When CaNiIn4 (space group Cmcm) is calculated with DFT (r2SCAN) (remark: not checked against measurements), the open-sheet share of the Fermi surface area is 89 % and the fraction of the total Fermi surface area in closed hole pockets is 9 %.
When Ca<sub>2</sub>Pt<sub>2</sub>Cd (space group Immm, #71) is calculated with DFT (r2SCAN) (remark: not checked against measurements), the open-sheet share of the Fermi surface area is 75 % and the S<sub>e</sub>,closed/S<sub>FS</sub> (area ratio, closed electron pockets to total Fermi surface) is 25 %.